First-principles data

hybrid DFT (HSE06) run on aluminum nitride, Ni substitutional on Al (NiAl), charge +1, spin 1, about C3v symmetry, nucleus: Al with 4 N at 1.89 Å, 5.03 Å from the atom with the most spin (remark: may be spin-contaminated; the isotropic part lacks core polarization) finished: isotropic ²⁷Al HFCC = -1.55 MHz, b(²⁷Al) = (A_∥ − A_iso)/2 = 0.04 MHz
DD-PBE0 on HSE06 geometries run on α-Al2O3 (R-3c), Ca on Al's site next to Ge on Al's site, charge -1, spin 1/2, about C3 symmetry, nucleus: Al with 6 O at 1.85 to 2.00 Å, 3.54 Å from the atom with the most spin, mean of 3 alike (remark: this charge is never the stable one; the isotropic part lacks core polarization) finished: isotropic ²⁷Al HFCC = 3.15 MHz, b(²⁷Al) = (A_∥ − A_iso)/2 = 0.71 MHz